Simulation summary

Crystal, System, Theory, Remark, "Calculated E_LUMO − E_HOMO of the reacted thin slab (surface states counted, any gas product removed) [eV]", "E_HOMO of the reacted slab (E_vac = 0, any gas product removed) [eV]", "E_LUMO − E_vac of the slab (after the step, any gaseous product desorbed) [eV]"
amorphous SiO2 with 4.1 Si-CH3 per nm², "etch step (*O)3Si(CH3) + HF(g) + H2O(g) → (*O)2SiF(CH3) + *OH + H2O(g) (HF breaking the Si-O back bond, with H2O as the proton's relay), at the Si that starts bonded to O at 1.62, O at 1.64, O at 1.67 and C at 1.85 Å, whose 1.62 Å bond breaks, 1.45 nm² cell", HSE06-D3(BJ)//r2SCAN+rVV10, may include the release of crowding strain; one patch of a glass that a learned potential made; one site of one small amorphous model, 6.55, -7.56, -1.01